Computed values

Q: What does DFT (r2SCAN) give for a neutral Al vacancy (4-fold site) in monoclinic In4Al2N5As (#8) (36 atoms per supercell)?
A: The DOS within ~0.4 eV of E_F is 0.157 states/eV per atom.

Task: estimate the r²SCAN+D3(BJ)-ATM result for neutral interstitial Si in tetragonal CaZn4Si3 (#123) (32 atoms per supercell).
Answer: DOS within ~0.4 eV of E_F 0.203 states/eV per atom